Relaxed structures from a DFT study of these cases:
- (dimethylamino)dimethyl(octyl)silane adsorbed on bare TiN(100)
- the reaction SiMe2(nOct)(NMe2) → C12H28NSi* + H* (by C-H scission, with the H going to the surface's N; SiMe2(nOct)(NMe2) = (dimethylamino)dimethyl(octyl)silane) on bare TiN(100)
- the reaction SiMe2(nOct)(NMe2) → SiMe2(nOct)* + NMe2* (SiMe2(nOct)(NMe2) = (dimethylamino)dimethyl(octyl)silane) on bare TiN(100)
- the reaction SiMe2(nOct)(NMe2) → C12H28NSi* + H* (by C-H scission, on the surface's metal atoms; SiMe2(nOct)(NMe2) = (dimethylamino)dimethyl(octyl)silane) on bare TiN(100)

They can include metastable forms and reference structures, such as a clean host or a free molecule. Learned potentials proposed many of the starting structures, and made any amorphous part.

A slab (C12H29N81SiTi80), relaxed in r2SCAN+rVV10 with the first 80 atoms held:
203
Lattice="13.3585 0 0 0 13.3585 0 0 0 30" pbc="T T F"
N 0 0 6
N 6.679 0 6
Ti 4.676 0.668 6
Ti 11.355 0.668 6
N 2.672 1.336 6
N 9.351 1.336 6
Ti 0.668 2.004 6
Ti 7.347 2.004 6
N 5.343 2.672 6
N 12.023 2.672 6
Ti 3.34 3.34 6
Ti 10.019 3.34 6
N 1.336 4.008 6
N 8.015 4.008 6
Ti 6.011 4.676 6
Ti 12.691 4.676 6
N 4.008 5.343 6
N 10.687 5.343 6
Ti 2.004 6.011 6
Ti 8.683 6.011 6
N 0 6.679 6
N 6.679 6.679 6
Ti 4.676 7.347 6
Ti 11.355 7.347 6
N 2.672 8.015 6
N 9.351 8.015 6
Ti 0.668 8.683 6
Ti 7.347 8.683 6
N 5.343 9.351 6
N 12.023 9.351 6
Ti 3.34 10.019 6
Ti 10.019 10.019 6
N 1.336 10.687 6
N 8.015 10.687 6
Ti 6.011 11.355 6
Ti 12.691 11.355 6
N 4.008 12.023 6
N 10.687 12.023 6
Ti 2.004 12.691 6
Ti 8.683 12.691 6
Ti 0 0 8.112
Ti 6.679 0 8.112
N 4.676 0.668 8.112
N 11.355 0.668 8.112
Ti 2.672 1.336 8.112
Ti 9.351 1.336 8.112
N 0.668 2.004 8.112
N 7.347 2.004 8.112
Ti 5.343 2.672 8.112
Ti 12.023 2.672 8.112
N 3.34 3.34 8.112
N 10.019 3.34 8.112
Ti 1.336 4.008 8.112
Ti 8.015 4.008 8.112
N 6.011 4.676 8.112
N 12.691 4.676 8.112
Ti 4.008 5.343 8.112
Ti 10.687 5.343 8.112
N 2.004 6.011 8.112
N 8.683 6.011 8.112
Ti 0 6.679 8.112
Ti 6.679 6.679 8.112
N 4.676 7.347 8.112
N 11.355 7.347 8.112
Ti 2.672 8.015 8.112
Ti 9.351 8.015 8.112
N 0.668 8.683 8.112
N 7.347 8.683 8.112
Ti 5.343 9.351 8.112
Ti 12.023 9.351 8.112
N 3.34 10.019 8.112
N 10.019 10.019 8.112
Ti 1.336 10.687 8.112
Ti 8.015 10.687 8.112
N 6.011 11.355 8.112
N 12.691 11.355 8.112
Ti 4.008 12.023 8.112
Ti 10.687 12.023 8.112
N 2.004 12.691 8.112
N 8.683 12.691 8.112
N 6.678 0 10.234
Ti 4.682 0.666 10.232
Ti 11.355 0.662 10.222
N 2.673 1.338 10.239
N 9.353 1.331 10.236
Ti 0.67 2.017 10.226
Ti 7.35 2 10.227
N 5.342 2.674 10.237
N 12.022 2.679 10.236
Ti 3.33 3.342 10.229
Ti 10.015 3.336 10.226
N 1.335 4.014 10.241
N 8.018 4.009 10.239
Ti 6.021 4.674 10.222
Ti 12.703 4.701 10.232
N 4.004 5.346 10.238
N 10.691 5.35 10.249
Ti 1.978 6.021 10.237
Ti 8.686 6.016 10.227
N 0.001 6.679 10.245
N 6.681 6.68 10.238
Ti 4.676 7.349 10.23
Ti 11.386 7.371 10.229
N 2.663 8.016 10.25
N 9.355 8.016 10.242
Ti 0.636 8.672 10.234
Ti 7.337 8.688 10.23
N 5.34 9.354 10.24
Ti 3.34 10.013 10.234
Ti 10.051 10.005 10.225
N 1.336 10.683 10.24
N 8.022 10.683 10.242
Ti 12.684 11.318 10.219
Ti 6.006 11.359 10.231
N 4.004 12.022 10.238
N 10.685 12.021 10.237
Ti 2.002 12.697 10.225
Ti 8.673 12.691 10.232
N -0.001 13.353 10.239
N 12.024 9.349 10.263
Ti 0.001 0.011 12.228
Ti 2.672 1.335 12.236
Ti 9.355 1.336 12.232
Ti 5.342 2.677 12.231
Ti 12.017 2.668 12.225
Ti 8.018 4.008 12.236
Ti 4.012 5.342 12.226
Ti 10.68 5.336 12.241
Ti 6.68 6.681 12.235
Ti 9.353 8.017 12.234
Ti 5.339 9.351 12.246
Ti 1.334 10.691 12.231
Ti 8.005 10.687 12.231
Ti 4.008 12.024 12.236
Ti 10.688 12.023 12.227
Ti 6.682 0.006 12.253
Ti 1.339 4.001 12.268
N 12.675 4.655 12.337
N 2.026 6.009 12.341
Ti 2.681 8.012 12.262
N 10.004 10.023 12.346
N 12.696 11.372 12.338
N 4.673 0.672 12.386
N 11.355 0.664 12.387
N 0.665 1.999 12.381
N 7.349 2.009 12.383
N 3.347 3.34 12.383
N 10.02 3.339 12.391
N 6.013 4.675 12.386
N 8.683 6.011 12.39
Ti -0.001 6.678 12.399
N 4.678 7.344 12.387
N 11.341 7.344 12.372
N 0.674 8.693 12.366
N 7.348 8.685 12.392
N 3.337 10.025 12.382
N 6.011 11.354 12.382
N 2.001 12.693 12.39
N 8.69 12.688 12.381
Ti 12.024 9.353 12.576
N 11.974 9.52 14.527
H 7.314 12.977 14.51
H 0.69 3.551 14.575
H 2.16 8.475 14.642
H 2.207 4.465 14.797
H 10.172 8.495 14.834
H 0.558 10.262 14.805
H 6.093 0.88 14.875
Si 0.208 6.046 14.949
H 3.066 6.981 14.942
H 4.947 12.073 14.95
C 1.16 4.387 15.116
H 5.079 8.638 15.055
H 4.065 10.075 15.086
C 12.914 10.338 15.247
H 6.905 10.591 15.242
H 12.64 11.409 15.248
C 6.625 0.012 15.272
H 11.382 4.888 15.326
C 10.772 9.294 15.287
H 10.125 10.19 15.349
C 2.482 7.774 15.434
C 4.516 9.307 15.725
C 5.674 12.284 15.744
C 11.926 5.69 15.84
H 11.279 6.57 15.852
H 7.271 0.364 16.081
C 1.23 7.189 16.086
C 6.397 10.999 16.13
H 1.186 4.055 16.16
H 10.999 8.981 16.317
H 13.005 10.024 16.296
H 0.596 8.009 16.442
C 3.393 8.525 16.398
H 5.094 12.646 16.6
C 5.476 9.94 16.727
H 7.189 11.244 16.847
H 12.074 5.363 16.876
H 1.522 6.618 16.979
H 2.785 9.223 16.987
H 3.816 7.813 17.117
H 6.072 9.149 17.194
H 4.895 10.399 17.536
